DFT results

When the conversion of adsorbed AlH(CH₃)₂ and adsorbed RhCl(CO)₂ into adsorbed AlH(CH₃)₂Cl and adsorbed Rh(CO)₂ on Al/Rh-terminated RhAl(110) is calculated with optB88-vdW//rev-vdW-DF2 (remark: this method puts whole depositions too far uphill; a bond is so stretched that an adsorbate may be little more than its pieces), the reaction energy with each species adsorbed separately is -0.74 eV.
We ran optB88-vdW//rev-vdW-DF2 on the step in which adsorbed TiI₄ and adsorbed SiCl₃ react to give adsorbed TiI₃ and adsorbed SiCl₃I on Si-terminated C54-TiSi₂(111) (remark: this method puts whole depositions too far uphill) and found that its reaction energy with each species adsorbed separately is 0.46 eV.
We ran r²SCAN+rVV10//rev-vdW-DF2 on the dissociation of SiI₃OC(CH₃)(CHC(CH₃)(O))* into acac* and SiI₃* on Si-terminated IrSi(011) (b < a < c setting) (acac: acetylacetonate) (remark: not checked against measurements; a lower, chelated state may have been missed) and found that its reaction energy with each species adsorbed separately is -1.19 eV.
When the reaction CHCHCHCCHO* + O* → CHCHCHCCO* + OH* on Cu(111) is calculated with rev-vdW-DF2 (remark: not checked against measurements), the reaction energy with each species adsorbed separately is -0.12 eV.
When the etch step (*O)3Si(CH3) + HF(g) + HF(g) → (*O)2SiF(CH3) + *OH + HF(g) (HF breaking the Si-O back bond, with a second HF as the proton's relay) on amorphous SiO2 with 4.1 Si-CH3 per nm² (at the Si that starts bonded to O at 1.61, O at 1.64, O at 1.66 and C at 1.84 Å, whose 1.66 Å bond breaks, 1.45 nm² cell) is calculated with RPBE//r²SCAN+rVV10 (remark: not checked against measurements; may include the release of crowding strain; one patch of a glass that a learned potential made; one site of one small amorphous model), the reaction energy from separated reactants to separated products is -1.69 eV and the E(adsorbed products) − E(separated reactants) is -1.78 eV.
We ran RPBE//rev-vdW-DF2 on the conversion of surface-bound Zn(C₂H₅)₂ and MoO₂F₂ into surface-bound Zn(C₂H₅)₂F and MoO₂F on Mo(110) (remark: this method puts whole depositions too far uphill; a bond is so stretched that an adsorbate may be little more than its pieces) and found that its reaction energy with each species adsorbed separately is 0.23 eV.
When the reaction O-H* + O-AlCl2* → (O)2AlCl* + HCl (later ligand exchange; following O-H* + AlCl3 → O-AlCl2* + HCl; the grafted Al is bonded to one O and one OH of the surface) on Si(100)-(2×1) with one OH and one H per dimer, all OH on the same side of the dimer row (1.18 nm² cell) is calculated with rev-vdW-DF2//r²SCAN+rVV10 (remark: not checked against measurements), the energy change of reaction, final state = separated products is 1.41 eV, the reaction energy with products still adsorbed is 0.87 eV and the energy of desorption of the gaseous product is 0.54 eV.
When the dissociation of adsorbed RuO(Me-amd) into adsorbed RuO and adsorbed Me-amd on Ru(0001) (Me-amd: N,N'-dimethylacetamidinate) is calculated with rev-vdW-DF2 (remark: this method puts whole depositions too far uphill), the reaction energy with each species adsorbed separately is 0.13 eV.